PBEsol on HSE06 geometries gives Sc_Hf–H_i in baddeleyite-type hafnium dioxide (charge -1, spin 1/2, about C1 symmetry, nucleus: Hf with 7 O at 2.04 to 2.26 Å, 5.79 Å from the atom with the most spin) (remark: hardly checked against measurements for such a metal; this charge is never the stable one; the orbital term is left out, and may be large; the isotropic part lacks core polarization) an isotropic hyperfine coupling constant of ¹⁷⁷Hf of 23.2 MHz and a ¹⁷⁷Hf dipolar HFC A_dip (A∥ = A_iso + 2A_dip) of -0.55 MHz.